Simulation summary

| compound | symmetry | functional | formation energy per atom [eV per atom] | measured |
|---|---|---|---|---|
| AlB2-type VB2 | P6/mmm | r2SCAN meta-GGA | -0.77 | formation enthalpy -203.9 kJ/mol (hexagonal) |
| CaCd7Al4As4S8 | Cm | r2SCAN+rVV10 | -0.85 | - |
| Mn2SiTe4 | Pccm | r2SCAN+rVV10 | -0.34 | - |
| Cs2Mn2InAsF6 | C2221 | r2SCANh | -2.51 | - |
| As2 Se3 Si3 | P21 | r2SCAN+rVV10 | -0.28 | - |
| As1 C2 Cr4 Ga1 | P63/mmc | r2SCAN meta-GGA | -0.08 | - |
| Cu3 O5 Zn2 | P-4m2 | r2SCAN meta-GGA | -1.08 | - |
| Fe1 O3 V1 | R32 | HSE06 hybrid DFT | -2.25 | - |
| Bi2 In3 Li3 | R-3m | r2SCAN meta-GGA | -0.34 | - |
| Pd2 S1 | P-421c | r2SCAN+rVV10 | -0.30 | - |
| O1 Sc1 Sr1 | P2/m | r2SCAN meta-GGA | -2.10 | - |
| LuGa3O6 | C2/c | r2SCAN meta-GGA | -2.52 | - |
| Au2 Ca2 O3 | Cmcm | r2SCAN meta-GGA | -1.83 | - |
| F1 Se2 Y1 | P21/c | r2SCAN+rVV10 | -2.40 | - |
| WB4 (tungsten tetraboride) | P63/mmc | r2SCAN meta-GGA | -0.24 | - |
| Cr2 Ho1 O5 | Cmcm | r2SCAN+U | -2.68 | - |
| Mn1 N2 | P-4m2 | r2SCAN meta-GGA | 0.56 | - |
| Bi2 Ni2 S5 | P-1 | r2SCAN+rVV10 | -0.40 | - |
| As1 Fe1 Sn1 | P-3m1 | r2SCAN+rVV10 | -0.05 | - |
| Fe3 N4 Ti1 | I-42m | r2SCAN meta-GGA | -0.54 | - |
| C1 Ga1 | C2 | r2SCAN+rVV10 | 0.03 | - |
| Al1 Bi1 Pt1 Se4 | P-1 | r2SCAN+rVV10 | -0.50 | - |
| C1 Cr2 Hg2 | P-3m1 | r2SCAN meta-GGA | 0.06 | - |
| Ru3Si | I4/mmm | r2SCAN meta-GGA | -0.13 | - |
| In1 Mn1 O5 Y1 | P4/nmm | r2SCAN+U | -2.31 | - |
| B4 Cr2 H3 Li2 O12 | Pc | r2SCAN+U | -2.19 | - |
| Ag1 Bi1 O4 Ru1 | P4/nmm | r2SCAN+rVV10 | -0.87 | - |
| Ge1 Y2 | R-3 | r2SCAN meta-GGA | -0.81 | - |
| Co1 Mo6 Se8 | R-3 | r2SCAN meta-GGA | -0.50 | - |
| Mn1 Sb2 Se5 | P63/mmc | r2SCAN+rVV10 | -0.34 | - |
| TcO3 | Pnma | r2SCAN meta-GGA | -1.39 | - |
| H6 K1 Mn2 | Fm-3m | r2SCAN meta-GGA | -0.03 | - |